DFT results

| Formula | Symmetry | Case | Method | Result |
|---|---|---|---|---|
| Ir8Ag | I4/mmm | - | MVS | density of states within about 0.2 eV of the Fermi level 0.989 states/eV per atom |
| Ga2TaSbO8 | Cmmm | P = 3 GPa | DFT-HSE06 | volume 10.7 Å³/atom |
| Mo2IrCo | P4/mmm | - | HSEsol | calculated band gap 0.00 eV |
| MgMnSi | P4/nmm | uniaxial strain ε = +1.2% along [001] | rVV10 | density of states within about 0.2 eV of the Fermi level 0.547 states/eV per atom; spin polarisation near the Fermi level -5.31 %; largest spin moment on one atom 1.858 μB; magnetocrystalline anisotropy (positive for an easy axis) 0.078 meV/atom; magnetocrystalline anisotropy per volume (positive for an easy axis) 0.801 MJ/m³; orbital moment of the most magnetic element 0.031 μB |